Calculated properties

When an O vacancy near the interface of SiO2 on the polar faces of 4H-SiC (4.0 Å into the amorphous SiO2 from interface 1, the Si face, (0001), of 4H-SiC against SiO2, at a site bonded to 2 Si) is calculated with HSE06 hybrid DFT (remark: one site in one model; a nearby site is lower; a lower state of another sort isn't counted; this method missed its lab check), the effective correlation energy U (charge +1) is -0.04 eV.

When low-density amorphous InGaZnO4 (5.53 g/cm³) with one O atom replaced by N (at an O site originally bonded to Ga at 1.88 Å, Zn at 1.96 Å, Zn at 2.03 Å, Zn at 2.12 Å) is calculated with HISS (remark: a learned potential made the glass; not checked against measurements, and a related check on crystals missed; a single hole may be bound too weakly; one site in one model; includes a lasting rearrangement of the glass), the effective correlation energy U is -0.56 eV.

When O interstitial in amorphous In-Ga-Zn-O (In:Ga:Zn = 3:1:1) (at a site where it rests at charge 0 as a peroxide ion, with O bonded to Zn at 2.01 Å, Zn at 2.01 Å, Zn at 2.09 Å, and O bonded to Zn at 1.95 Å, In at 2.42 Å, Zn at 2.46 Å) is calculated with HSE06 hybrid DFT (remark: a learned potential made the glass; not checked against measurements, and a related check on crystals missed; a single hole may be bound too weakly; one site in one model), the effective correlation energy U is -0.88 eV.

When a near-interface V_Si in the Si(001)/SiO2 system, interface model 3 (8.8 Å into the Si from interface 2, at a site bonded to 4 Si) is calculated with TASK (remark: one site in one model; the defect moves or rebonds away from this site; the same calculation in HSE06 missed its lab check), the effective correlation energy U (charge 0) is 0.70 eV.

When V_O defect in the interface region of HfO2 on Si(001) (6.6 Å into the amorphous HfO2 from interface 2, the lower (001) face of Si against HfO2, at a site bonded to 3 Hf) is calculated with TASK (remark: one site in one model; a lower structure may be missing; the same calculation in HSE06 missed its lab check), the effective correlation energy U (charge +1) is -0.32 eV.

We ran HSE06 (relaxed in HSE06) on a peroxide defect formed by hole self-trapping (charge state +2) in amorphous In-Ga-Zn-O (In:Ga:Zn = 1:1:2) (on atoms within a few Å of an O site at the top of the valence band, originally bonded to Ga at 1.84 Å, Zn at 1.91 Å, Zn at 1.97 Å) (remark: a learned potential made the glass; not checked against measurements, and a related check on crystals missed; one site in one model) and found that its effective correlation energy U is -0.37 eV.

We ran HSE06 (relaxed in HSE06) on a single O2 molecule in an interstitial position in amorphous 1:2 In-Ga oxide (at a site beside a void where it rests at charge 0 as a triplet O2 molecule, with O bonded to In at 2.48 Å, and O bonded to no metal) (remark: a learned potential made the glass; not checked against measurements, and a related check on crystals missed; one site in one model) and found that its effective correlation energy U is 0.06 eV.

We ran HISS on O interstitial in amorphous In-Ga-Zn-O (In:Ga:Zn = 2:1:1) (at a site where it rests at charge 0 as a peroxide ion, with O bonded to Ga at 1.87 Å, In at 2.22 Å, and O bonded to Zn at 2.12 Å, In at 2.13 Å, In at 2.50 Å) (remark: a learned potential made the glass; not checked against measurements, and a related check on crystals missed; a single hole may be bound too weakly; one site in one model; includes a lasting rearrangement of the glass) and found that its effective correlation energy U is -0.65 eV.

When a vacant Ge site near the interface between a pseudomorphic Si0.75Ge0.25 layer and its Si(001) substrate (2.1 Å into the Si0.75Ge0.25 from interface 1, at a site bonded to 4 Si) is calculated with r2SCAN meta-GGA (remark: one site in one model; a nearby site is lower; a lower state of another sort isn't counted; the same calculation in HSE06 missed its lab check), the effective correlation energy U (charge +1) is 0.07 eV, the effective correlation energy U (charge 0) is 0.47 eV and the effective correlation energy U (charge -1) is 0.06 eV.

We ran HSE06 hybrid DFT on the nitrogen-on-oxygen substitutional defect in amorphous indium-gallium-zinc oxide (In:Ga:Zn molar ratio of 5:1:3) (at an O site originally bonded to Ga at 1.85 Å, Zn at 1.94 Å, Zn at 1.95 Å) (remark: a learned potential made the glass; not checked against measurements, and a related check on crystals missed; a single hole may be bound too weakly; one site in one model) and found that its effective correlation energy U is -0.01 eV.

When holes self-trapped as a peroxide in the +2 charge state in amorphous indium zinc oxide (In:Zn atomic ratio 5:1) (on atoms within a few Å of an O site at the top of the valence band, originally bonded to Zn at 1.97 Å, Zn at 1.98 Å, In at 2.18 Å, Zn at 2.19 Å, In at 2.61 Å) is calculated with HSE06 (relaxed in HSE06) (remark: a learned potential made the glass; not checked against measurements, and a related check on crystals missed; one site in one model), the effective correlation energy U is -0.50 eV.

We ran HISS on interstitial H at the interfaces of Si3N4 on both polar surfaces of Al0.25Ga0.75N (5.8 Å into the Al0.25Ga0.75N from interface 2, the N face, (000-1), of Al0.25Ga0.75N against Si3N4, bonded to 1 N at charge +1, bonded to 3 Al at charge -1) (remark: one site in one model; the H stays a proton, with its electrons on the stack's own atoms; its depth differs with its charge; the same calculation in HSE06 missed its lab check) and found that its effective correlation energy U (charge 0) is -2.91 eV.

We ran HSE06 hybrid DFT on molecular O2 at an interstitial site in a-Ga2O3 (at a site beside a void where it rests at charge 0 as a triplet O2 molecule, with O bonded to no metal, and O bonded to no metal) (remark: a learned potential made the glass; not checked against measurements, and a related check on crystals missed; one site in one model) and found that its effective correlation energy U is -0.53 eV.

We ran r2SCAN meta-GGA on an O vacancy near the interface of amorphous Hf0.5Zr0.5O2 on amorphous SiO2 (0.3 Å into the amorphous Hf0.5Zr0.5O2 from interface 1, at a site bonded to 1 Si + 1 Zr) (remark: one site in one model; a lower structure may be missing; the same calculation in HSE06 missed its lab check) and found that its effective correlation energy U (charge +1) is -1.46 eV.

When self-trapped holes (a peroxide at charge +2) in amorphous In-Ga-Zn oxide (In:Ga:Zn = 4:2:3) (on atoms within a few Å of an O site at the top of the valence band, originally bonded to Zn at 1.90 Å, In at 2.04 Å, In at 2.17 Å) is calculated with r2SCAN meta-GGA (remark: a learned potential made the glass; not checked against measurements, and a related check on crystals missed; a single hole may be bound too weakly; one site in one model; the holes would rather be in the valence band), the effective correlation energy U is -0.34 eV.

When V_O near the interface of SiO2 on Si0.75Ge0.25(110), Si0.75Ge0.25 lattice-matched in plane to Si (0.6 Å into the amorphous SiO2 from interface 2, at a site bonded to 2 Si) is calculated with HISS (remark: one site in one model; not converged with the cell's size; the same calculation in HSE06 missed its lab check), the effective correlation energy U (charge +1) is -2.58 eV.

When V_O defect in the interface region of a-SiO2 on a-InGaZnO4 (4.2 Å into the amorphous InGaZnO4 from interface 1, at a site bonded to 1 Ga + 2 In) is calculated with r2SCAN meta-GGA (remark: one site in one model; a nearby site is lower; a lower state of another sort isn't counted; not converged with the cell's size; a lower structure may be missing; the same calculation in HSE06 missed its lab check), the effective correlation energy U (charge +1) is -0.45 eV.

When interstitial H near the interface of amorphous ZrO2 on amorphous SiO2 (4.6 Å into the amorphous ZrO2 from interface 1, bonded to 1 O at charge +1, bonded to 3 Zr at charge -1) is calculated with HISS (remark: one site in one model; the H stays a proton, with its electrons on the stack's own atoms; its depth differs with its charge; the same calculation in HSE06 missed its lab check), the effective correlation energy U (charge 0) is -2.87 eV.

When interstitial H atom in the vicinity of the a-Al2O3/a-InGaZn4O7 interface (3.9 Å into the amorphous Al2O3 from interface 1, bonded to 1 O at charge +1, bonded to 2 Al at charge -1) is calculated with TASK (remark: one site in one model; the same calculation in HSE06 missed its lab check), the effective correlation energy U (charge 0) is -3.96 eV.

When a Si dangling bond (backed by three N) near the interface of SiO2 on Si3N4 (model 2) (2.4 Å into the amorphous Si3N4 from interface 2) is calculated with HSE06 hybrid DFT (remark: one site in one model; this method missed its lab check), the effective correlation energy U (charge 0) is 1.44 eV.

When V_O defect in the interface region of Si4O5N2 on Si(001) (1.3 Å into the amorphous Si4O5N2 from interface 2, at a site bonded to 2 Si) is calculated with r2SCAN meta-GGA (remark: one site in one model; the same calculation in HSE06 missed its lab check), the effective correlation energy U (charge +1) is -1.42 eV.